Computed values

With r²SCAN, we obtain for trigonal ZnTa₂O₆ (P-31m) a net magnetization of 0.0 μB/atom. With PBEsol, we obtain for orthorhombic LaNiGa₂ (Cmmm) a calculated band gap of 0.0 eV. With PBEsol, we obtain for 2e15 cm-3 doped 3C-GaN of thickness 40 µm a mixing enthalpy ΔH_mix relative to the binaries of 6.5 meV per atom. With PBEsol, we obtain for Si: the Si(001) surface with 1 Br, 1 Cl, 1 Si and 1 H added, structure ac2fd7 an energy referenced to the starting point of -0.69 eV.